Calculated properties

| Crystal | Case | Theory | Remark | Largest force drawing F back toward the surface [eV/Å] | Outward normal displacement of F at peak force [Å] | Exit angle relative to the surface normal as the fluorine breaks free [deg] | E∥ of F as it clears the surface [eV] | Total kinetic energy of the slab atoms at the moment the F comes clear [eV] | max atomic displacement (slab atoms, at the time of F escape) [Å] |
|---|---|---|---|---|---|---|---|---|---|
| (110) surface of aluminum, initially bare, with 17.8 fluorine atoms added per square nanometer | recoil ejection of F from the surface, 0.90 nm² slab at 0 K, outermost F with 2 bonds to substrate Al, launched at 10.02 eV along the outward normal, single run | r²SCAN molecular dynamics | the fragment may still share charge with the slab where its flight was stopped | 4.45 | 0.71 | 1 | 0.00 | 0.86 | 0.61 |